cubic NaBr(100) on orthorhombic Nd2S3(101) by r2SCAN+rVV10 with HSE06 band edges (remark: 4f levels left out) => valence offset (film less substrate) -2.14 eV, conduction offset (film less substrate) 1.77 eV